DFT results

PBE run on NdOs2Si2 (I4/mmm) finished: V/N = 17.5 Å³/atom
PBE run on Pt₃Bi (#221) finished: net spin moment = 0.00 Bohr magnetons per atom
r2SCAN+rVV10 run on Sn₂(BF₄)F₃ (#12) finished: formation enthalpy = -2.73 eV per atom
r²SCAN run on manganese carbodiimide (#194) finished: theoretical density = 3.48 g/cm³, E_hull (compound itself excluded from the hull) = -12 meV/atom, E_coh per atom = 5.41 eV per atom
r2SCAN+U run on CaYTi2O6 (P21) finished: net spin moment = 0.10 Bohr magnetons per atom
PBE run on NiNbSe2 (P63/mmc) finished: maximum magnetic moment on an individual atom = 0.59 μ_B, saturation magnetic polarisation Js = 0.15 T, absolute DOS spin polarization at EF = 32 %, magnetic energy difference ΔE = E_other − EFM (lowest-energy other order) = 6 meV per magnetic atom
r2SCAN+U+rVV10 run on MgMnF₄ (#14) finished: maximum magnetic moment on an individual atom = 4.22 μ_B, saturation magnetic polarisation Js = 0.00 T, magnetic energy difference ΔE = E_other − EFM (lowest-energy other order) = -10 meV per magnetic atom
r²SCAN run on LuSF (#166) finished: theoretical density = 6.82 g/cm³, E_hull (compound itself excluded from the hull) = 15 meV/atom, E_coh per atom = 5.95 eV per atom; vs lab value: LuSF (hexagonal β, P63/mmc): density = 6.73 g/cm³ (X-ray density)
r²SCAN run on TlCdVO₄ (#173) finished: theoretical density = 5.48 g/cm³, E_hull (compound itself excluded from the hull) = 48 meV/atom, E_coh per atom = 4.60 eV per atom
r2SCAN+U run on NiCoMnO4 (Imma) finished: computed band gap = 0.29 eV
rev-vdW-DF2 run on KH2SeI (Pmma) finished: theoretical density = 2.67 g/cm³, E_hull (compound itself excluded from the hull) = 73 meV/atom
r2SCAN+rVV10 run on lead fluoride (#189), gap: HSE06, wavelength: 589, thickness: 500 finished: computed Kane energy at the minimum direct band gap = 0.00 eV
r²SCAN run on KLiMnSe₂ (#119) finished: maximum magnetic moment on an individual atom = 4.19 μ_B, saturation magnetic polarisation Js = 0.00 T, magnetic energy difference ΔE = E_other − EFM (lowest-energy other order) = -112 meV per magnetic atom
r2SCAN+rVV10 run on Rb₂Nb₂O₅S (#99) finished: formation enthalpy = -2.47 eV per atom
r²SCAN run on Nb₃Si (#82) finished: theoretical density = 7.47 g/cm³, E_hull (compound itself excluded from the hull) = 47 meV/atom, E_coh per atom = 6.44 eV per atom, DOS(EF) = 0.69 per eV per atom; vs lab value: Nb3Si (hexagonal): density = 7.8 g/cm³
r2SCAN+rVV10 run on HgAuBr₃ (#9) finished: net spin moment = 0.00 Bohr magnetons per atom